Calculated properties

a-In-Zn-O (cation ratio In:Zn = 1:5), O atom (bonded to 2 In and 2 Zn; 3.89 Å from the defect) at interstitial H (charge +1; as a hydroxyl; nearest metals Zn at 2.3 Å, Zn at 2.4 Å, Zn at 2.5 Å, Zn at 2.6 Å and Zn at 3.1 Å) by DFT (r2SCAN) (remark: not checked against measurements; a learned potential made the glass; without the cell's charged background, about 0.2 eV higher per unit of positive charge; with the core hole its sign may differ) => initial-state O 1s binding-energy shift (relative to its element's mean in the defect-free film) 0.59 eV, initial-state O 1s binding-energy shift (relative to the same atom without the defect) -0.06 eV